{"compound": "Cr(100)/PtS2 monolayer junction", "method": "r2SCAN+rVV10 with HSE06 band edges", "remark": "the sheet didn't stay whole; this method failed a lab check: a barrier's change between two contacts, against spectra", "electron barrier height [eV]": 1.867, "hole barrier height [eV]": 0.783}
{"compound": "tetragonal Nb4O5(201)/cubic Si(111) contact", "method": "r2SCAN+rVV10 with HSE06 band edges", "remark": "this method failed a lab check: a barrier's change between two metals on one substrate", "electron barrier height [eV]": 0.58, "hole barrier height [eV]": 0.54}
{"compound": "TaN(10-10) (P-6m2)/tetragonal AgGaS2(101)", "method": "r2SCAN+rVV10", "shortest distance across the interface [angstrom]": 2.04, "interface dipole [eV]": -0.65}
{"compound": "hexagonal MoS2(0001)/tetragonal SnO2(101) heterojunction", "method": "r2SCAN+rVV10 with HSE06 band edges", "valence band step from SnO2 to MoS2 [eV]": 2.31, "conduction band step from SnO2 to MoS2 [eV]": 0.91}
{"compound": "orthorhombic GeSe(100)/tetragonal Ca4Sb2O(001) heterojunction", "method": "r2SCAN+rVV10 with HSE06 band edges", "valence band step from Ca4Sb2O to GeSe [eV]": -0.39, "conduction band step from Ca4Sb2O to GeSe [eV]": -0.42}
{"compound": "tetragonal ZnGeP2(110)/tetragonal AgAlS2(110) heterojunction", "method": "r2SCAN+rVV10 with HSE06 band edges", "remark": "this method missed its lab check", "valence band step from AgAlS2 to ZnGeP2 [eV]": 1.05, "conduction band step from AgAlS2 to ZnGeP2 [eV]": -0.28}
{"compound": "orthorhombic MgGeN2(010)/cubic GaP(110)", "method": "r2SCAN+rVV10", "interfacial work of separation [J m-2]": 1.55, "shortest distance across the interface [angstrom]": 1.73, "interface dipole [eV]": -0.83}
{"compound": "a-ZrO2/crystalline W3Mo interface, with 2 O/nm² at the interface", "method": "DFT-r2SCAN", "remark": "a learned potential made the glass; this method failed its lab check", "eWF [eV]": 3.940}
{"compound": "monolayer GaS stacked on monolayer HfSSe", "method": "r2SCAN+rVV10 with HSE06 band edges", "conduction band step from HfSSe to GaS [eV]": 1.251}
{"compound": "N replacing Ge or Si at the interface between Si0.5Ge0.5 and the Si(001) substrate", "system": "areal density 1.69 × 10¹⁴ cm⁻²", "method": "DFT-r2SCAN", "remark": "another sort of site lies lower; the alloy is an ordered stand-in", "energy on the Ge site in the first atomic layer of Si0.5Ge0.5 relative to the main interface site [eV]": 0.05, "interstitial site energy at the interface, referenced to the main interface site [eV]": -0.21, "energy change on moving the impurity from the main interface site to the Ge site in the bulk of Si0.5Ge0.5 [eV]": 0.27, "interstitial energy in the Si0.5Ge0.5 interior with respect to the main interface site [eV]": -0.25}
{"compound": "amorphous Ti0.8Mg0.2O1.8 on GaN", "method": "dielectric-dependent PBE0", "remark": "a learned potential made the glass", "calculated gate dielectric bandgap [eV]": 4.950}
{"compound": "R-3m PtCoO2(01-12) on F-43m TaRuSb(110)", "method": "r2SCAN+rVV10 with HSE06 band edges", "remark": "this method failed a lab check: a barrier's change between two metals on one substrate", "electron barrier height [eV]": 0.62, "hole barrier height [eV]": 0.63}
{"compound": "TaRh3/AlGaAs2(001) interface", "method": "DFT-r2SCAN", "interface energy E_int [J m-2]": 0.68}
{"compound": "YOF(0001) with a Cu(001) overlayer", "method": "r2SCAN+rVV10", "vertical distance across the interface [angstrom]": 2.36}
{"compound": "cubic TiPtGe(110)/SiC(110) (F-43m) heterojunction", "method": "r2SCAN+rVV10 with HSE06 band edges", "valence band step from SiC to TiPtGe [eV]": 1.20, "conduction band step from SiC to TiPtGe [eV]": 0.48}
{"compound": "η′-Cu6Sn5(110)/hexagonal Cr2AlC(0001)", "method": "r2SCAN+rVV10", "interfacial work of separation [J m-2]": 3.34, "shortest distance across the interface [angstrom]": 2.48, "Φ(Cu6Sn5) − Φ(Cr2AlC) [eV]": -0.30}
{"compound": "hexagonal BeO(10-10)/tetragonal FeGa3(111) heterojunction", "method": "r2SCAN+rVV10 with HSE06 band edges", "valence band step from FeGa3 to BeO [eV]": -3.89, "conduction band step from FeGa3 to BeO [eV]": 4.78}
{"compound": "Ir(111) on BeAl2O4(101) (olivine structure)", "method": "r2SCAN+rVV10", "vertical distance across the interface [angstrom]": 1.75}
{"compound": "cubic Fe(111)/monoclinic V2O5(001) contact", "method": "r2SCAN+rVV10 with HSE06 band edges", "remark": "this method failed a lab check: a barrier's change between two metals on one substrate", "electron barrier height [eV]": 0.33, "hole barrier height [eV]": 2.50}
{"compound": "hexagonal Cr2AlC(0001)/cubic ScPtSb(110)", "method": "r2SCAN+rVV10", "remark": "this method failed a lab check: work of separation", "interfacial work of separation [J m-2]": 3.25}
{"compound": "O-terminated PdCoO2(0001) with a Ta(110) overlayer", "method": "r2SCAN+rVV10", "vertical distance across the interface [angstrom]": 1.53}
{"compound": "Fd-3m Mg2GeO4(110) on Amm2 KNbO3(010)", "method": "r2SCAN+rVV10 with HSE06 band edges", "valence band step from KNbO3 to Mg2GeO4 [eV]": -0.13, "conduction band step from KNbO3 to Mg2GeO4 [eV]": 1.83}
{"compound": "NaF(001) with a Na(110) overlayer", "method": "r2SCAN+rVV10", "vertical distance across the interface [angstrom]": 2.67}
{"compound": "a-ZrO2/crystalline Ti3WN4 interface", "method": "r2SCAN with HSE06 band edges", "remark": "a learned potential made the glass; doubtful", "hole barrier height [eV]": 4.325}